DFT results

Task: estimate the MACE-MPA-0 (machine-learned potential) result for BiSbTe₂O₇ (space group C2).
Answer: volume 17.7 Å³/atom

Task: estimate the r²SCAN result for Cr₄V₃Si (space group Pmmm).
Answer: volume 12.0 Å³/atom

Q: What does PBEsol give for PdHf₃ (space group Pm3̄n)?
A: The volume is 19.2 Å³/atom.

Q: What does PBEsol give for CuNi₂Ru₃ (space group P4mm)?
A: The volume is 12.2 Å³/atom.